Calculated properties

Calculations on AuCu [Pm-3m, cubic] with r2SCAN yield a volumetric mass density of 14.89 g/cm³, a mean nearest-neighbour (NN) spacing of 2.662 Å, a lattice parameter a of 3.074 Å and an avg. NN distance at the Au site (8 neighbors) of 2.662 Å. Experimentally, AuCu (tetra-auricupride, P4/mmm) has a density of 15.03 g/cm³.
Calculations on Sc3Hf2ZrIr6 [C2/m] with r2SCAN yield a volumetric mass density of 14.08 g/cm³, a mean nearest-neighbour (NN) spacing of 2.806 Å, a lattice parameter a of 8.836 Å, a cell length b of 6.989 Å, a lattice parameter c of 6.990 Å and an angle between the a and c axes of the conventional cell of 108.4 deg.
With r2SCAN, we obtain for TiCu2Pt2 [I4/mmm] a volumetric mass density of 13.28 g/cm³, a mean nearest-neighbour (NN) spacing of 2.519 Å, a lattice parameter a of 3.278 Å, a lattice parameter c of 13.15 Å and an avg. NN distance at the Pt site (14 neighbors) of 2.865 Å.
With r2SCAN, we obtain for Sc2InGa2N5 [C2/m] a volumetric mass density of 6.317 g/cm³, a mean nearest-neighbour (NN) spacing of 2.155 Å, a lattice parameter a of 10.29 Å, a cell length b of 3.152 Å, a lattice parameter c of 7.690 Å and an angle between the a and c axes of the conventional cell of 119.2 deg.
With r2SCAN, we obtain for Zn2Si [Immm, orthorhombic] a volumetric mass density of 5.877 g/cm³.
Calculations on Pb5Si2C [P3m1, trigonal] with r2SCAN yield a volumetric mass density of 8.201 g/cm³, a mean nearest-neighbour (NN) spacing of 2.523 Å, a lattice parameter a of 3.604 Å, a lattice parameter c of 19.87 Å and an avg. NN distance at the Pb site (4 neighbors) of 3.089 Å.
With r2SCAN, we obtain for WAgGa2 [P4/mmm, tetragonal] a volumetric mass density of 11.46 g/cm³, a mean nearest-neighbour (NN) spacing of 2.739 Å, a lattice parameter a of 4.669 Å, a lattice parameter c of 2.867 Å and an avg. NN distance at the W site (12 neighbors) of 2.854 Å.
Calculations on Cd4O3S [I-42m, tetragonal] (at 12 GPa) with r2SCAN yield a volumetric mass density of 7.531 g/cm³, a mean nearest-neighbour (NN) spacing of 2.199 Å and an avg. NN distance at the Cd site (3 neighbors) of 2.164 Å.
Calculations on zinc-blende MgTe (+1% uniaxial strain along [001]) with r2SCAN yield a volumetric mass density of 3.725 g/cm³, a mean nearest-neighbour (NN) spacing of 2.802 Å, a shortest Mg–X distance (X in the first shell) of 2.802 Å, a d_max from Mg to its first coordination shell of 2.802 Å and an average strain perpendicular to the loading direction of -0.395 %. When unstrained MgTe (wurtzite, P63mc) is measured, the density is 3.85 g/cm³.
With PBEsol, we obtain for PtAuCuZn [Pmmm, orthorhombic] a volumetric mass density of 15.35 g/cm³, a mean nearest-neighbour (NN) spacing of 2.659 Å, a lattice parameter a of 3.630 Å, a cell length b of 3.886 Å, a lattice parameter c of 3.994 Å and an avg. NN distance at the Pt site (12 neighbors) of 2.715 Å.
Calculations on SnReS2Se2 [P-6m2, hexagonal] with r2SCAN+rVV10 yield a volumetric mass density of 6.747 g/cm³, a mean nearest-neighbour (NN) spacing of 2.557 Å, a lattice parameter a of 3.493 Å, a lattice parameter c of 12.28 Å and an avg. NN distance at the Re site (6 neighbors) of 2.526 Å.
With r2SCAN, we obtain for Be5SSe4 [R3m, rhombohedral] a volumetric mass density of 3.924 g/cm³, a mean nearest-neighbour (NN) spacing of 2.192 Å, a lattice parameter a of 3.610 Å, a lattice parameter c of 44.20 Å and an avg. NN distance at the Be site (4 neighbors) of 2.211 Å.
Calculations on BaMn2Bi2 [P-3m1, trigonal] with r2SCAN (remark: not the ground state) yield a volumetric mass density of 6.685 g/cm³, a mean nearest-neighbour (NN) spacing of 3.026 Å, a lattice parameter a of 4.808 Å, a lattice parameter c of 8.251 Å and an avg. NN distance at the Ba site (6 neighbors) of 3.568 Å.
Calculations on PdGe [P4/nmm, tetragonal] with PBEsol yield a volumetric mass density of 9.690 g/cm³, a mean nearest-neighbour (NN) spacing of 2.560 Å, a lattice parameter a of 3.443 Å, a lattice parameter c of 5.177 Å and an avg. NN distance at the Pd site (13 neighbors) of 2.897 Å.
Calculations on Mn2InGe [I4mm] with r2SCAN yield a volumetric mass density of 6.885 g/cm³, a mean nearest-neighbour (NN) spacing of 2.651 Å, a lattice parameter a of 3.075 Å, a lattice parameter c of 15.16 Å and an avg. NN distance at the In site (10 neighbors) of 2.989 Å.
With r2SCAN, we obtain for Ir2Ru [Immm, orthorhombic] a volumetric mass density of 19.14 g/cm³, a mean nearest-neighbour (NN) spacing of 2.689 Å, a lattice parameter a of 2.706 Å, a cell length b of 3.829 Å, a lattice parameter c of 8.132 Å and an avg. NN distance at the Ru site (12 neighbors) of 2.706 Å.
Calculations on SiGe [Pnnm, orthorhombic] with r2SCAN yield a volumetric mass density of 3.925 g/cm³, a mean nearest-neighbour (NN) spacing of 2.368 Å, a lattice parameter a of 6.456 Å, a cell length b of 6.753 Å, a lattice parameter c of 3.910 Å and a d_avg (Ge site to first-shell neighbours) of 2.397 Å.
With r2SCAN, we obtain for MgZr2Sn [P4/mmm] a volumetric mass density of 6.216 g/cm³, a mean nearest-neighbour (NN) spacing of 3.095 Å, a lattice parameter a of 4.377 Å, a lattice parameter c of 4.538 Å and an avg. NN distance at the Zr site (12 neighbors) of 3.133 Å.
Calculations on CuAgZn2 [Fm-3m] with r2SCAN yield a volumetric mass density of 8.937 g/cm³, a mean nearest-neighbour (NN) spacing of 2.632 Å, a lattice parameter a of 6.078 Å and an avg. NN distance at the Cu site (8 neighbors) of 2.632 Å.
With r2SCAN, we obtain for InAl4P5 [Imm2, orthorhombic] a volumetric mass density of 2.920 g/cm³, a mean nearest-neighbour (NN) spacing of 2.383 Å, a lattice parameter a of 3.929 Å, a cell length b of 19.66 Å, a lattice parameter c of 5.557 Å and an avg. NN distance at the P site (4 neighbors) of 2.409 Å.
Calculations on AsNO [P-4, tetragonal] with r2SCAN yield a volumetric mass density of 3.884 g/cm³, a mean nearest-neighbour (NN) spacing of 1.720 Å, a lattice parameter a of 5.009 Å, a lattice parameter c of 7.153 Å and an avg. NN distance at the As site (4 neighbors) of 1.759 Å.
With HSE06, we obtain for YAgOSe [P4/nmm] a volumetric mass density of 6.636 g/cm³, a mean nearest-neighbour (NN) spacing of 2.511 Å, a lattice parameter a of 3.947 Å, a lattice parameter c of 9.370 Å and an avg. NN distance at the Y site (4 neighbors) of 2.247 Å.
Calculations on Al2InGaN4 [Amm2, orthorhombic] with HSE06 yield a volumetric mass density of 5.175 g/cm³, a mean nearest-neighbour (NN) spacing of 1.927 Å, a lattice parameter a of 3.216 Å, a cell length b of 6.450 Å, a lattice parameter c of 9.112 Å and an avg. NN distance at the Al site (4 neighbors) of 1.910 Å.
Calculations on Sr4As [Pm-3m, cubic] with r2SCAN yield a volumetric mass density of 2.967 g/cm³, a mean nearest-neighbour (NN) spacing of 3.355 Å, a lattice parameter a of 6.198 Å and a d_avg (Sr site to first-shell neighbours) of 3.954 Å.